DFT results

HSE06 on r²SCAN geometries run on a-InGaZnO₄ (cooling rate 270 K/ps), In atom (bonded to 5 O; 3.99 Å from the defect) at interstitial H (charge -1; as H on metal; nearest metals In at 1.8 Å, Zn at 2.0 Å, Zn at 2.5 Å, Ga at 3.2 Å and Zn at 3.2 Å) (remark: such values missed their lab check, which had only other elements; a learned potential made the glass; usually not the lowest form at this charge; includes a lasting rearrangement of the glass) finished: ¹¹⁵In quadrupolar coupling constant C_Q = -133 MHz